Simulation summary

Calculations on gaseous i-C3F7OCH3 (name: heptafluoroisopropyl methyl ether) with binary-encounter-Bethe (BEB) theory on G0W0 levels//ωB97X-D3(BJ) (remark: not checked against measurements) yield a total ionisation cross section σ_ion for 200 eV electrons of 15.1 Å², a total ionisation cross section σ_ion for 500 eV electrons of 9.97 Å² and a total ionisation cross section σ_ion for 1000 eV electrons of 6.35 Å². Calculations on gaseous NH (name: imidogen) with binary-encounter-Bethe (BEB) theory on G0W0 levels//ωB97X-D3(BJ) (remark: not checked against measurements) yield a total ionisation cross section σ_ion for 200 eV electrons of 1.78 Å², a total ionisation cross section σ_ion for 500 eV electrons of 1.08 Å² and a total ionisation cross section σ_ion for 1000 eV electrons of 0.664 Å².